First-principles data

When the Cd$_\text{Si}$ defect in 4H-SiC (P6$_3$mc) (4H polytype, hexagonal (h) Si site, charge -2) is calculated with r²SCAN, the minimum principal value of the onsite force-constant tensor Φ$_{ii}$ of the cadmium atom is 15.9 eV/Å², the intermediate principal value of the onsite force-constant tensor Φ$_{ii}$ of the cadmium atom is 16.2 eV/Å² and the on-site spring constant k$_{max}$ of cadmium in the direction of greatest stiffness is 16.2 eV/Å². We ran HSE on Cd on C's site in C (Fd-3m) (charge -2) (remark: from a small supercell, whose images affect the defect strongly) and found that its on-site IFC of Cd (isotropic) is 43.7 eV/Å².